Simulation summary

r2SCAN on r2SCAN+rVV10 geometries gives a freestanding (001)-oriented monoclinic ZrO2 (P21/c) thin film with a thickness of 6 cation layers (2×1 cell, bare, doped with 1 Ca for Zr and 1 O vacancy per 54 Å² cell, dopants in the second cation layer) (remark: the same calculation in r2SCAN+rVV10 missed its lab check; includes a move of the O vacancy to the surface; the doped film is only metastable with the dopants in the middle) a Ca segregation energy relative to the film center, negative when favorable of -0.762 eV per Ca.